crystal, symmetry, system, theory, remark, result
the aqueous cleavage of the Si-N bond of Si(NH2)2F-NHSiH3 (a cluster model of silicon nitride) by H3PO4, -, "2 further explicit waters, etchant at 1 mol/L, associative path", r²SCAN-D4/SMD//B3LYP-D4, "this method missed its lab check; in ωB97M-V/SMD it lies below a neighboring minimum, so is no barrier from that side", "relative Gibbs energy of TS4 (hydrogen transfer, 25 °C, separated reactants taken as zero) -74.8 kJ/mol; Gibbs free energy of TS5 (H transfer) relative to the separated reactants at 25 °C -77.1 kJ/mol"
"CoSi2(111) (bare, Si-Co-Si termination)", -, "F atom (in F3Si; bonded to Si; one of 3 alike) of reacted SiF4 (split into F3Si (on Co) and F (on Si)), coverage = 0.91/nm2", PBEsol ΔSCF on r²SCAN+rVV10 geometries, "its lab check passed, but had no case like this; other products may be lower", "F 1s BE (vs. E_F, one-point calibration to experiment) 685.12 eV"
one Cu adatom on free-standing monolayer 1H-MoS2 with three vacant S columns around one ring, -, -, RPBE on r²SCAN+rVV10 geometries, the same calculation in r2SCAN+rVV10 missed its lab check, "maximum binding energy over all sites, relative to the free atom (positive = bound) 3.14 eV; energy at the top of the pass-through barrier, relative to the atom far from the sheet -1.42 eV; energy relative to an adatom on the pristine sheet at its deepest site -2.36 eV; energy difference between the penetration transition state and an adatom on the pristine sheet, positive if the transition state is higher -0.65 eV"
aluminum nitride, P63mc, "ordered alloy with gallium at a site fraction x = 1/2 on the aluminum sublattice, B4 (wurtzite) lattice, electrically neutral P3m1 cell of AlGaN2, layered ordering with all-Ga (0001) planes, [-12-10] shear deformation on (10-10), all other stresses held at zero", r2SCAN, -, ΔV/V_0 at shear strain γ = 21% -1.6 %; ΔV/V_0 at shear strain γ = 24.5% -2.4 %; ΔV/V_0 at shear strain γ = 28% -3.3 %; ΔV/V_0 at shear strain γ = 31.5% -4.7 %